Formula  Symmetry  Case  Functional  Remark  Result
Ga3NP2  I-4m2  (100) surface, 5.5 Å film  HSEsol  -  share of 589 nm light that the free film absorbs 1.199 %; share of 193 nm light that the free film absorbs 14.93 %
SrMgPdGe$_2$  I$\bar{4}$m2  -  DFT (r2SCAN)  -  lattice constant a 4.318 Å; lattice constant c 11.15 Å
TaMo2Se4S2  Cm  -  MACE-MPA-0 (machine-learned potential)  doubtful: it includes the strain energy of another functional's geometry  formation energy -0.78 eV per atom
Zr2Rh12AlGa  I4/mmm  -  DFT (r2SCAN)  -  formation energy -0.57 eV per atom
In6GaN7  R-3  -  DFT (r2SCAN)  -  formation energy 0.07 eV per atom
Ni$_2$In$_3$  P$\bar{3}$m1  Sc atom occupying a Ni lattice site, 5.56% Sc-doped  DFT (r2SCAN)  -  lattice constant a 4.428 Å; lattice constant c 5.312 Å; mean distance from the doped site to its 11 nearest neighbours 2.865 Å; change in volume per atom 2.564 %
PtPd$_5$GeSi$_2$(010) surface  Amm2  22.3 Å slab  hybrid DFT (HSE06)  -  work function 4.63 eV
CaMnF$_6$  P312  Bi atom occupying a Ca lattice site, substituted fraction x = 1/6  vdW-DF  doubtful: it includes the strain energy of another functional's geometry  substitution energy 5.66 eV